Simulation summary

Task: estimate the DFT (r2SCAN) result for Ag1 S2 Y1 (space group P2/m).
Answer: hole mass along the b-axis 0.47 m_e, mh* (9° from a) 0.67 m_e and effective mass of holes at 9° to the ab-plane normal 1.9 m_e

Task: estimate the DFT (r2SCAN) result for At1 Bi1 Na2 O6 (space group P21/c).
Answer: hole mass along the b-axis 0.70 m_e, mh* along a 1.0 m_e and mh* (⊥ ab plane) 6.3 m_e

Q: What does r²SCAN+U give for B2 Mn1 O6 Ti1 (space group R-3)?
A: The valence-band hole effective mass within the ab plane is 2.7 m_e and the hole effective mass along [001] is 3.9 m_e.

Task: estimate the r²SCAN+U result for O6 Sr2 Ta1 V1 (space group I4/m).
Answer: valence-band hole effective mass within the ab plane 7.0 m_e and hole effective mass along [001] 9.3 m_e

Q: What does r²SCAN+rVV10 give for At2 Cd1 (space group P-3m1)?
A: The valence-band hole effective mass within the ab plane is 0.53 m_e and the hole effective mass along [001] is 1.9 m_e.

Task: estimate the r²SCAN+U result for O6 Sc1 Sr2 W1 (space group R-3).
Answer: valence-band hole effective mass within the ab plane 3.3 m_e and hole effective mass along [001] 2.4 m_e

Task: estimate the DFT (r2SCAN) result for Li2 O4 Sr1 Ti1 (space group P3121).
Answer: valence-band hole effective mass within the ab plane 8.3 m_e and hole effective mass along [001] 21 m_e

Q: What does r²SCAN+rVV10 give for Al2 K2 Sb3 (space group P21/c)?
A: The hole mass along the b-axis is 0.22 m_e and the mh* along a is 0.90 m_e.

Q: What does r²SCAN+U give for BaCr(PO4)2 (space group C2/m)?
A: The hole mass along the b-axis is 2.2 m_e, the hole effective mass along [001] is 2.7 m_e and the mh* (⊥ bc plane) is 23 m_e.

Q: What does r²SCAN+rVV10 give for K4 P2 S8 Sr1 (space group Ibam)?
A: The hole effective mass along [001] is 2.0 m_e, the hole mass along the b-axis is 3.7 m_e and the mh* along a is 5.4 m_e.

Task: estimate the r²SCAN+U result for Sr2TmWO6 (space group C2/m).
Answer: effective hole mass along a direction tilted 3° from the c axis 3.9 m_e, hole mass along the b-axis 3.9 m_e and hole effective mass mh* at 3° from the (100) normal 40 m_e

Task: estimate the r²SCAN+rVV10 result for C14H20N2S2 (space group P-1).
Answer: mh* along a 1.4 m_e and effective mass of holes at 15° to the ac-plane normal 30 m_e

Q: What does r²SCAN+rVV10 give for C20H22Mo2N2O8 (space group P-1)?
A: The effective mass of holes at an angle of 3° to [111] is 13 m_e.

Task: estimate the DFT (r2SCAN) result for B3 K1 O9 Sr4 (space group Ama2).
Answer: mh* along a 5.0 m_e, hole effective mass along [001] 12 m_e and hole mass along the b-axis 30 m_e

Q: What does DFT (r2SCAN) give for K3HoSi3O9 (space group Pmn21)?
A: The hole mass along the b-axis is 4.4 m_e and the mh* along a is 9.5 m_e.

Q: What does DFT (r2SCAN) give for MgZr(PO4)2·4H2O (space group P-1)?
A: The mh* (⊥ bc plane) is 3.3 m_e and the effective hole mass along a direction tilted 11° from the c axis is 46 m_e.